{"compound": "InGa3Sb4", "space_group": "C2", "method": "r2SCAN+rVV10", "density [g/cm³]": 5.64, "energy above competing phases [meV/atom]": 6, "cohesive energy [eV/atom]": 3.06}
{"compound": "TaOs8C", "space_group": "Cmcm", "method": "r2SCAN", "density [g/cm³]": 20.77, "energy above competing phases [meV/atom]": 116, "cohesive energy [eV/atom]": 8.07, "states at Fermi level [per eV per atom]": 0.55}
{"compound": "TiMoAl₆", "space_group": "No. 65", "method": "r2SCAN", "density [g/cm³]": 4.19, "cohesive energy [eV/atom]": 4.39, "states at Fermi level [per eV per atom]": 0.216}
{"compound": "RuCu₃Si₃", "space_group": "No. 11", "method": "r2SCAN", "density [g/cm³]": 6.99, "cohesive energy [eV/atom]": 4.76, "states at Fermi level [per eV per atom]": 0.214}
{"compound": "Mg₃In₄Te₉", "space_group": "No. 5", "method": "r2SCAN+rVV10", "density [g/cm³]": 4.99, "energy above competing phases [meV/atom]": 13, "cohesive energy [eV/atom]": 3.06}
{"compound": "PbSnO₄", "space_group": "No. 13", "method": "r2SCAN", "density [g/cm³]": 8.43, "cohesive energy [eV/atom]": 4.27}
{"compound": "WReC2", "space_group": "P63/mmc", "method": "r2SCAN", "density [g/cm³]": 16.04, "energy above competing phases [meV/atom]": 172, "cohesive energy [eV/atom]": 7.63, "states at Fermi level [per eV per atom]": 0.22}
{"compound": "Cu3NiO6", "space_group": "C2/m", "method": "r2SCAN+U", "density [g/cm³]": 5.68}
{"compound": "HfTc₃O₈", "space_group": "No. 8", "method": "r2SCAN", "density [g/cm³]": 7.30, "cohesive energy [eV/atom]": 6.09}
{"compound": "Pd₂HfO₆", "space_group": "No. 31", "method": "r2SCAN", "density [g/cm³]": 7.74, "cohesive energy [eV/atom]": 5.05}
{"compound": "Fe₂PdAg", "space_group": "No. 51", "method": "r2SCAN", "density [g/cm³]": 9.67, "energy above competing phases [meV/atom]": 3, "cohesive energy [eV/atom]": 4.14, "states at Fermi level [per eV per atom]": 0.53}
{"compound": "Mn₃Ir", "space_group": "No. 194", "method": "r2SCAN", "density [g/cm³]": 10.49, "energy above competing phases [meV/atom]": 28, "cohesive energy [eV/atom]": 4.54, "states at Fermi level [per eV per atom]": 0.51, "lab value": "Mn3Ir (L12 (AuCu3 type), Pm-3m): density 11070 kg/m³"}
{"compound": "LiGeBO₃", "space_group": "No. 9", "method": "r2SCAN", "density [g/cm³]": 3.17, "energy above competing phases [meV/atom]": 113, "cohesive energy [eV/atom]": 5.42}
{"compound": "SrAlSbO4", "space_group": "P-1", "method": "r2SCAN", "density [g/cm³]": 4.85, "energy above competing phases [meV/atom]": 64, "cohesive energy [eV/atom]": 5.37}
{"compound": "Cu₄AlP₂", "space_group": "No. 38", "method": "r2SCAN+rVV10", "density [g/cm³]": 5.54, "energy above competing phases [meV/atom]": 171, "cohesive energy [eV/atom]": 4.00, "states at Fermi level [per eV per atom]": 0.44}
{"compound": "Cs₃SI", "space_group": "No. 62", "method": "r2SCAN", "density [g/cm³]": 3.69, "energy above competing phases [meV/atom]": 14, "cohesive energy [eV/atom]": 2.69}
{"compound": "CaHf₅Pd", "space_group": "No. 12", "method": "r2SCAN", "density [g/cm³]": 10.72, "energy above competing phases [meV/atom]": 56, "cohesive energy [eV/atom]": 5.60, "states at Fermi level [per eV per atom]": 0.71}
{"compound": "silica (SiO₂)", "space_group": "No. 122", "method": "r2SCAN", "density [g/cm³]": 2.24, "energy above competing phases [meV/atom]": 6, "cohesive energy [eV/atom]": 6.44, "lab value": "SiO2 (phase not stated): density 2.65 g/cm³ (crystalline), cohesive energy 6.43 eV per atom (heats of formation)"}
{"compound": "Cu₃VO₆", "space_group": "No. 2", "method": "r2SCAN", "density [g/cm³]": 5.27, "energy above competing phases [meV/atom]": 10, "cohesive energy [eV/atom]": 4.68}
{"compound": "W₂MoO₇", "space_group": "No. 13", "method": "r2SCAN+U+rVV10", "density [g/cm³]": 8.19, "energy above competing phases [meV/atom]": 54}
{"compound": "Dy₂MgS₄", "space_group": "No. 55", "method": "r2SCAN", "density [g/cm³]": 5.31, "energy above competing phases [meV/atom]": 53, "lab value": "Dy2MgS4 (MnY2S4 type, Cmc21): density 5.26 g/cm³ (X-ray)"}
{"compound": "Sr₂YBiSe₅", "space_group": "No. 12", "method": "r2SCAN", "density [g/cm³]": 5.09, "energy above competing phases [meV/atom]": 15, "cohesive energy [eV/atom]": 4.30}
{"compound": "BaSrCrRuO₆", "space_group": "No. 186", "method": "r2SCAN", "density [g/cm³]": 6.13, "energy above competing phases [meV/atom]": 15, "cohesive energy [eV/atom]": 5.46}
{"compound": "wurtzite LiBr", "space_group": "P63mc", "method": "r2SCAN", "density [g/cm³]": 2.88, "energy above competing phases [meV/atom]": -922, "cohesive energy [eV/atom]": 3.20, "lab value": "LiBr (Fm-3m): density 3.46 g/cm³ (theoretical density); LiBr (NaCl type, Fm-3m): cohesive energy 3.23 eV per atom"}